Computed values

## amorphous SiO2 with 4.1 Si-CH3 groups/nm², reaction HfCp(NMe2)3 → Hf(C5H5)(NMe2)2* + NMe2* (opening one of the surface's Si-O bonds; HfCp(NMe2)3 = (cyclopentadienyl)tris(dimethylamido)hafnium), supercell area of 1.45 nm²
optB88-vdW//r2SCAN+rVV10 results
remark: r2SCAN+rVV10 missed its lab check on barriers; an unconfirmed saddle; may include the release of crowding strain; one patch of a glass that a learned potential made; the slab may have a lower form
ΔE‡ (from the adsorbed state): 1.13 eV
apparent activation energy relative to the separated reactants: 0.08 eV

## otherwise clean Si(001)-2×1, reaction SiH2Cl* → SiH2* + Cl* (decomposition of an adsorbed fragment; the group's Cl moves to a surface Si atom that is three or more bonds from its site, and its Si atom bonds to a surface Si atom that is two bonds from its site) at the two atoms of one dimer (Si-SiH2Cl and Si-Cl), 2.36 nm² cell
r2SCAN+rVV10 results
remark: this method missed its lab check on barriers; a state with two lone dangling bonds may have a lower, spin-polarized form
energy barrier: 0.63 eV
energy barrier of the reverse step: 1.31 eV